## α-quartz germanium oxide [P3121, #152], Vac(O)–P(Ge) pair, charge -1, C1 symmetry, local vibrational mode: the 4th highest of 7, in a phonon gap
r2SCAN meta-GGA results
fraction of the mode's kinetic energy localized on the defect's P atom: 0.27
fraction of the mode's kinetic energy on one O atom 1.55 Å from the defect P atom: 0.27
fraction of the mode's kinetic energy on one O atom 1.59 Å from the defect P atom: 0.16
fraction of the mode's kinetic energy on one O atom 1.58 Å from the defect P atom: 0.12
fraction of the mode's kinetic energy on a nearby Ge atom (larger contribution of 2 such atoms): 0.07
fraction of the mode's kinetic energy on one O atom 1.48 Å from the defect P atom: 0.04

## HCOOH adsorbed on a Ru(10-15) slab already carrying 2.4 Me-amd per nm², 1.69 nm² cell, Me-amd: N,N'-dimethylacetamidinate
RPBE//rev-vdW-DF2 results
remark: the same calculation in rev-vdW-DF2 missed its lab check on clean surfaces; an adsorbed state may be short-lived; the clean surface's cell may differ in width
adsorption energy relative to that on the clean surface (positive = destabilized): 0.65 eV

## reaction SiH3N(CH3)2* → N(CH3)2* + SiH3* on Si-terminated PtSi(011) (axes b < a < c) precovered with 5.1 F per nm², A = 1.58 nm²
harmonic transition-state theory on optB88-vdW//rev-vdW-DF2 results
remark: the same calculation in rev-vdW-DF2 missed its lab check on clean surfaces' barriers; the surface itself rearranges; the layer rearranges into a higher form than its reference, and a lower one may exist; any barrier to entering the layer is left out; may be too fast, as any rise to the separated fragments isn't counted
log10 of the probability of reaction per impinging gas molecule at 300 °C, provided the layer does not block it: -7.1

## interstitial O near the a-HfO2/a-InGaZn4O7 interface, d = 2.4 Å from interface 1 into a-HfO2, first shell: 3 Hf / 1 O (charge +2), 4 Hf (charge -2)
HSE06 hybrid DFT results
remark: one site in one model; the defect moves or rebonds away from this site
total spin magnetisation in charge state -1: 1 μ_B
closest-neighbor bond length of the O atom, to Hf, charge state -1: 2.125 Å
IAO-based partial atomic charge on O at total charge -1: -0.81 e
largest local magnetic moment by Hirshfeld analysis, on O, charge state -1: 0.46 μ_B

## clean (0001)-oriented α-Al2O3 surface, C atom (bonded to 3 H and N; one of 4 alike) of intact adsorbed SiMe2(NMe2)2, areal coverage of 0.73 per square nanometer
r2SCAN ΔSCF on r2SCAN+rVV10 geometries results
remark: not checked against measurements; at best metastable, as a reacted form is lower
C 1s core-level shift with respect to C bound to 3 H and N in gaseous bis(dimethylamino)dimethylsilane: 0.36 eV

## amorphous In-Ga-Zn-O (In:Ga:Zn = 4:1:1), O atom (bonded to 2 In and 1 Ga; 2.72 Å from the defect) at interstitial H (charge -1; as H on metal; nearest metals Zn at 1.6 Å, In at 2.4 Å, Ga at 2.9 Å, In at 3.0 Å and In at 3.0 Å)
HSE06 on r2SCAN geometries results
remark: such values missed their lab check; a learned potential made the glass; usually not the lowest form at this charge
¹⁷O quadrupole coupling constant (C_Q): 3.49 MHz

## AlN(10-10), with one F on each top Al and one H on each top N, etch step *Al + *NH2 + HCl(g) → *Al-Cl + NH3(g) (HCl turning NH2 into NH3; once the site has reacted with 1 HCl), 0.93 nm² cell
r2SCAN+rVV10 results
remark: not checked against measurements; a higher saddle may lie on the way; includes the relief of any strain from the step before; the saddle covers only a later part of the step; the saddle covers only part of the step
reverse activation energy from an intermediate: 3.34 eV

## substitutional C on an O site near the amorphous HfO2/amorphous InGaZnO4 interface, 0.9 Å from interface 1 on the amorphous InGaZnO4 side
HISS results
remark: one site in one model; includes a wider rearrangement of the stack; its depth differs with its charge; the same calculation in HSE06 missed its lab check
+6/+4 CTL referenced to the VBM of amorphous InGaZnO4: 2.24 eV